Simulation summary

Task: estimate the rev-vdW-DF2 result for the loss of one H atom from adsorbed HCOO to the Mo(110) surface, leaving CO2* and H* (remark: this method missed its lab check).
Answer: activation barrier from the adsorbed reactant 0.64 eV

Q: What does DD-r²SCAN give for Be_C in 4H-silicon carbide (at the k site of C, total magnetic moment 3 μ_B for q = +1 and 2 μ_B for q = 0) (remark: one charge is never the lowest (negative U); the same atoms are lower as another defect; the spin is unsure; from an extrapolated curve; such barriers missed their lab check, and real ones can be far lower)?
A: The classical capture barrier from the configuration-coordinate curves (electron capture at charge +1) is 1.81 eV and the classical capture barrier from the configuration-coordinate curves (hole capture at charge 0) is 0.39 eV.

Q: What does RPBE on rescaled r²SCAN geometries give for S migration by the interstitial mechanism in CuAl2 [I4/mcm] (remark: not checked against measurements)?
A: The migration barrier for diffusion along [001] (without zero-point energy) is 0.99 eV and the migration barrier for diffusion along [001] (with zero-point energy from r2SCAN) is 0.96 eV.

Task: estimate the ωB97M-V//r²SCAN+rVV10 result for the reaction [C2H2N3]* + Ru(EtCp)2 → EtCp* + [C2H2N3]Ru(EtCp) (Ru(EtCp)2 = bis(ethylcyclopentadienyl)ruthenium) at a full inhibitor layer of 1,2,4-triazole (bound by triazole + OH* → C2H2N3* + H2O; 3.4 per nm²), less one molecule per cell, on a-SiO2 (4.1 OH/nm²) (lateral cell area: 1.45 nm²) (remark: not checked against measurements; one patch of a glass that a learned potential made; the slab has a lower form).
Answer: reaction energy (from the separated reactants to the separated products) 2.71 eV

Task: estimate the r2SCAN meta-GGA result for a Ga atom (bonded to 4 O; 3.54 Å from the defect) at an O vacancy holding one H (charge +1; as H on metal; the missing O was bonded to 2 In, 1 Ga and 1 Zn; nearest metals In at 2.0 Å, Zn at 2.2 Å, In at 2.8 Å, Ga at 3.3 Å and Ga at 3.5 Å) in amorphous InGaZnO4 quenched at 270 K/ps (remark: not checked against measurements; a learned potential made the glass; includes a lasting rearrangement of the glass; without the cell's charged background, about 0.2 eV higher per unit of positive charge; with the core hole its sign may differ).
Answer: initial-state Ga 1s binding-energy shift (relative to its element's mean in the defect-free film) -0.03 eV and initial-state Ga 1s binding-energy shift (relative to the same atom without the defect) -0.05 eV

Task: estimate the HSE06 on r²SCAN geometries result for the perfect dislocation of 60° character in zinc sulfide [F-43m, no. 216] (b = 1/2⟨110⟩, line direction ⟨110⟩, slip plane (111), lowest-energy core found, periodic dislocation dipole, core separation 18 Å) (remark: not checked against measurements; a split core, whose energy depends on the cell).
Answer: line energy (core and elastic parts, mean of the S and Zn cores) 0.944 eV/Å

Q: What does scalar-relativistic LDA give for the Be–Ca pair (neutral atoms, isolated) (pair energy minus the sum of the isolated-atom energies, lowest state found) (remark: not checked against measurements)?
A: The interaction energy (1.3 Å apart) is 8.562 eV, the interaction energy (1.4 Å apart) is 6.412 eV, the interaction energy (1.5 Å apart) is 4.934 eV, the interaction energy (1.6 Å apart) is 3.827 eV, the interaction energy (1.8 Å apart) is 2.267 eV and the interaction energy (2 Å apart) is 1.354 eV.

Task: estimate the a collision-limit estimate on PBE0-D3(BJ) result for the gas-phase reaction AlMe3(py) → AlMe3 + pyridine (py: pyridine) (remark: not checked against measurements).
Answer: log10 of an upper bound on the high-pressure rate constant in s⁻¹ (200 °C) 6.4, log10 of an upper bound on the high-pressure rate constant in s⁻¹ (300 °C) 8.5 and log10 of an upper bound on the high-pressure rate constant in s⁻¹ (400 °C) 9.9

Q: What does scalar-relativistic Hartree-Fock give for the Sn–W pair (neutral atoms, isolated) (head-on impact, CM-frame energies, lowest electronic state obtained) (remark: not checked against measurements; lacks spin-orbit coupling, which matters here)?
A: The distance of closest approach (at 1 eV) is 2.302 Å, the distance of closest approach (at 3 eV) is 2.112 Å, the distance of closest approach (at 10 eV) is 1.840 Å, the distance of closest approach (at 30 eV) is 1.568 Å and the distance of closest approach (at 100 eV) is 1.259 Å.

Task: estimate the HSE06-D3(BJ)//r²SCAN+rVV10 result for the etch step (*Si)3Si• + CF3I(g) → (*Si)3SiI + CF3(g) (the dangling bond taking I from CF3I) on Si(111), with one F on each top Si atom (1.15 nm² cell) (remark: not checked against measurements).
Answer: adsorption energy before reaction (negative if bound) -0.44 eV, reaction energy (from the separated reactants to the separated products) -0.75 eV, reaction energy (from the separated reactants to the adsorbed products, before desorption) -0.87 eV and desorption energy of the gaseous product 0.12 eV

Task: estimate the RPBE on r²SCAN geometries result for Ni diffusion via vacancies in molybdenum mononitride [Pnma, no. 62] (Mo-site substitution plus Mo vacancy, b < c < a cell convention) (remark: not checked against measurements; the perfect host can distort, which makes this less sure).
Answer: solute-vacancy binding energy (positive if they attract) 0.39 eV

Q: What does r²SCAN+rVV10 give for the reaction Ga(acac)* + F* + Sn(acac)2(g) → Ga(acac)2* + SnF(acac)(g) at the added Ga atom (originally bonded to 6 F) on GaF3(01-12) with one added GaF3 unit (lateral cell area of 2.01 nm²) (remark: not checked against measurements; a state may be metastable)?
A: The reaction energy of the ligand's uptake is -0.98 eV.

Q: What does rev-vdW-DF2//r²SCAN+rVV10 give for a rearranged form of amorphous Si3N4 with F and NH, after replacing 3.4 N per nm² by 3 F each (lateral cell area of 1.16 nm²) (remark: a rebuilt layer, which a real surface needn't reach; one patch of a glass that a learned potential made)?
A: The shift of the vacuum level from the unmodified surface (against the potential deep in the slab) is 0.69 eV.

Task: estimate the HSE06 hybrid DFT result for Ga_Hf in HZO [Pc, no. 7] (polar orthorhombic phase, Hf and Zr in alternate (001) planes, charge +1, spin 1, about C1 symmetry, nucleus: O with 2 Hf at 2.09 to 2.19 Å, 1 Zr at 2.24 Å and 1 O at 2.26 Å, 5.03 Å from the atom with the most spin) (remark: a lower, rearranged state exists).
Answer: principal ¹⁷O hyperfine value (smallest in size) 0.24 MHz, principal ¹⁷O hyperfine value (middle in size) 0.88 MHz, principal ¹⁷O hyperfine value (largest in size) -90.6 MHz and core-polarization part of the isotropic ¹⁷O hyperfine coupling 26.1 MHz

Task: estimate the r2SCAN meta-GGA result for zinc blende ZnO with Mg on 58.3% of the cation sites (stress-free, one quasi-random Mg28Zn20O48 cell) (remark: not checked against measurements).
Answer: lattice constant a 4.556 Å

Task: estimate the optB88-vdW//rev-vdW-DF2 result for Sc(Me-amd)3 adsorbed on Al/Sc-terminated Al3Sc(111) (Me-amd: N,N'-dimethylacetamidinate) (remark: the same calculation in rev-vdW-DF2 missed its lab check).
Answer: adsorption energy (negative if bound) -2.80 eV and formation energy (against Sc(s), CH4(g), NH3(g) and H2(g)) 6.69 eV

Q: What does r²SCAN on r²SCAN+rVV10 geometries give for a free-standing (101) slab of tetragonal (P42/nmc) HfO2 with 6 cation layers (indexed on a 3.6 × 3.6 × 5.2 Å cell, bare, doped with 1 Al for Hf and 1 F for O per 45 Å² cell, dopants in the outermost cation layer) (remark: not checked against measurements; the doped film is only metastable)?
A: The solution energy (taking up corundum and HF and giving off monoclinic HfO2 and H2O) is -0.997 eV per Al and the change on doping in the vacuum-level step (face near the dopants minus far face) is 0.11 eV.

Task: estimate the LAK on r²SCAN geometries result for an O atom (bonded to 2 Ga and 1 Zn at 1.78 to 2.00 Å) in amorphous multicomponent oxide with In, Ga and Zn cations in a mole ratio of 2:3:1 (defect-free, melt-quenched sample 1) (remark: such values missed their lab check; a learned potential made the glass).
Answer: quadrupole coupling C_Q of ¹⁷O -3.58 MHz

Q: What does rev-vdW-DF2 give for HN(CH3)2 adsorbed on the Cu (111) facet?
A: The shortest bond from adsorbate N to surface Cu is 2.15 Å and the C-N bond length within the adsorbate is 1.48 Å.

Q: What does ωB97M-V//ωB97X-D3(BJ) give for the gas-phase ligand exchange TiI4 + SiCl4 → TiClI3 + SiCl3I (remark: not checked against measurements)?
A: The reaction enthalpy at 298 K is 8.0 kJ/mol, the Gibbs energy of reaction at 100 °C and 1 bar is -3.4 kJ/mol, the Gibbs energy of reaction at 200 °C and 1 bar is -6.6 kJ/mol, the Gibbs energy of reaction at 300 °C and 1 bar is -9.9 kJ/mol and the Gibbs energy of reaction at 400 °C and 1 bar is -13.2 kJ/mol.

Task: estimate the PBE0-D3(BJ)//ωB97X-D3(BJ) result for electron-impact dissociative attachment of HfF2Cl gas forming HfFCl and F⁻ (remark: not checked against measurements).
Answer: thermochemical threshold energy at 0 K 3.55 eV

Q: What does scalar-relativistic MP2 give for the Mg–Co pair (neutral atoms, isolated) (pair energy minus the sum of the isolated-atom energies, lowest state found) (remark: not checked against measurements; less sure, as one determinant describes the pair poorly)?
A: The interaction energy (1.1 Å apart) is 32.77 eV.

Task: estimate the LAK + Boltzmann transport with a constant relaxation time result for trigonal barium disilicide (r2SCAN-relaxed structure) (remark: the same calculation in r2SCAN missed its lab check on Hall coefficients for a constant mean free path).
Answer: ordinary weak-field Hall coefficient at 295 K (negative if electron-like) (field along a) -7.36 ×10⁻¹⁰ m³/C, ordinary weak-field Hall coefficient at 295 K (negative if electron-like) (field along c) -9.59 ×10⁻¹⁰ m³/C and ordinary weak-field Hall coefficient at 295 K (negative if electron-like) (averaged over directions) -8.10 ×10⁻¹⁰ m³/C

Task: estimate the r²SCAN-D4//ωB97X-D3(BJ) result for gaseous SiHClBr2 (name: dibromochlorosilane) (remark: this method's mean absolute error is over its lab check's limit).
Answer: vertical ionization energy 10.42 eV